MgTiV4O9 (P-3) was studied in HSE06, where its V/N equals 10 Å^3/atom. the Zn4O14Se3 (121) surface (I-4, #82) was studied in r²SCAN (remark: perhaps lowered by a distortion), where its surface energy γ equals 0.4 J m-2. In the lab, BiOCl (P4/nmm) shows a formation enthalpy of -366.9 kJ/mol (tetragonal, 298 K). Within r²SCAN, tetragonal BiOCl (P4/nmm, #129) is found to have an enthalpy of formation of -1.4 eV per atom. In2Sc6N5 (P63/mmc, #194) was studied in r²SCAN+rVV10, where its crystallographic density D_x equals 5.18 g/cc, its energy relative to competing phases equals 35 meV per atom, its cohesive energy E_c equals 6.01 eV per atom and its DOS(E_F) equals 0.23 per eV per atom. the Pd2NiTa (001) surface (I4/mmm, #139) (no spin) was studied in r²SCAN, where its surface energy γ equals 2.4 J m-2. Measurements on BeTe (F-43m) find a smallest direct gap of 4.1 eV (298 K), a band gap of 2.8 eV and a density of 5.09 g/cm³. Within HSE06+D3, BeTe (Pnma, #62) is found to have a calculated minimum direct energy gap of 2.61 eV, a calculated band gap with SOC of 2.23 eV, a crystallographic density D_x of 5.20 g/cc and an energy relative to competing phases of 91 meV per atom. Within r²SCAN, 6H-Ru2NiBa3O9 is found to have a shear modulus of 60 GPa and a modulus of elasticity of 156 GPa. Within r²SCAN+rVV10, Au15Ag3Ba3Cs2 (R3m, #160) is found to have a magnetization M of 0.0 μ_B/atom. Within r²SCAN, the SnCuBaRbSe4 (100) surface (I-4, #82) is found to have an ionization potential (IP) of 4.8 eV. Pd3TlO4 (Fm-3m, #225) was studied in r²SCAN, where its enthalpy of formation equals -0.7 eV per atom. the Al2MnNiBe2O8 (001) surface (P21/c, #14) was studied in r²SCAN+U (remark: may be polar), where its surface energy γ equals 1.9 J m-2. Lu2Mg2O5 (Cmcm) was studied in r²SCAN, where its calculated band-gap energy equals 4.4 eV.